LDA gives the (100) face of orthorhombic Bi2S2Se (#71) (thickness t = 12.2 Å) a CBM depth below vacuum of 4.13 eV.
r²SCAN gives monoclinic Si4CGe3 (#8) an electronic density of states near the Fermi level (within about 0.4 eV) of 0.073 states/eV per atom, a G_VRH of 70.53 GPa, a Young's modulus E in the Hill approximation of 170.9 GPa, a Voigt-Reuss-Hill Poisson ratio ν_VRH of 0.212, an empirical Vickers hardness estimate of 10.65 GPa and a speed of sound (longitudinal, polycrystalline) of 7.037 km/s.
HSE06 predicts that rhombohedral Lu8O8H5F3 (#160) has a ρ_calc of 9.050 g cm⁻³, an average distance from each atom to its closest neighbor of 2.237 angstrom, a unit-cell edge length a of 7.413 angstrom, a length of lattice vector c of 18.39 angstrom, a mean bond length at the F site for 10-fold coordination of 2.499 angstrom and a mean bond length at the H site for 10-fold coordination of 2.481 angstrom.
PBEsol gives NbMoF6 (P4/mmm) a maximum local spin moment of 2.210 Bohr magnetons.
r²SCAN predicts that In replacing Si (In(Si)) (site 2 of 3) in tetragonal ordered Sn0.1875Si0.3125Ge0.5 (#82) (substitution level 1/10) has a substitution energy of 0.41 eV.
PBEsol predicts that a thin (110)-oriented layer of Y5PdTe4 (with a thickness of about 13 Å, orientation given in the ordered crystal's own axes) has an electronic density of states near the Fermi level (within about 0.2 eV) of 0.772 states/eV per atom.
r²SCAN predicts that Pd replacing Mg (Pd(Mg)) in cubic Mg2C (#225) (3.85% Pd doping) has a unit-cell edge length a of 5.424 angstrom, a ⟨d⟩ from the doped site to its 4 NNs of 2.466 angstrom and a relative change in volume per atom of 0.110 %.
r²SCAN predicts that the (110) surface of HgSnBi2 (Fm-3m) (8.1 Å film) has an average distance from each atom to its closest neighbor of 3.173 angstrom, a slab thickness between the outermost nuclei of 6.312 angstrom and a smallest interatomic separation of 3.076 angstrom.
r2SCAN+SOC gives the (010) face of monoclinic Cu2I3 (#9) (thickness t = 18.4 Å) (remark: doubtful: it includes the strain energy of another functional's geometry) a surface energy per unit area of 0.15 J/m².
HSE06 predicts that tetragonal Rh3Al (#139) has a calculated VBM–CBM gap of 0.00 eV.
r2SCAN+D3(BJ)+SOC gives BaZn2Al5 (Immm) (remark: doubtful: it includes the strain energy of another functional's geometry) an E_form of -0.16 eV/atom.
HISS predicts that the (0001) face of hexagonal Au2Ga2Sn (#194) (thickness t = 12.8 Å) (remark: doubtful) has an electronic density of states near the Fermi level (within about 0.2 eV) of 0.349 states/eV per atom.